DFT results

Compound & Case & Method & Remark & Length of the Ru-F bond created by the reaction, measured in the product [Å] \\
\hline
amorphous Al$_2$O$_3$ with 7.2 × 10¹⁴ F atoms/cm² & reaction Ru(tmm)(CO)3 → Ru(tmm)(CO)2* + CO (Ru(tmm)(CO)3 = tricarbonyl(trimethylenemethane)ruthenium), lateral cell area: 1.11 nm² & r²SCAN+rVV10 & one patch of a glass that a learned potential made; the slab has a lower form & 2.26 \\